First-principles data

| formula | space group | system | method | mean in-plane stress σ_∥ (positive = tensile) [GPa] |
|---|---|---|---|---|
| Ni3Cu5 | Cm | +2.25% biaxial strain in the (001) plane, other dimensions held | PBEsol | 8.498 |
| InGaO3 | R32, no. 155 | -2.25% biaxial strain in the (0001) plane, other dimensions held | PBE | -11.13 |
| 2H-WTe2 | P63/mmc | +2.4% biaxial strain in the (0001) plane | rev-vdW-DF2 | 3.400 |
| Au2In6Sn | P-3m1, no. 164 | +2.4% biaxial strain in the (0001) plane, other dimensions held | PBEsol | 2.726 |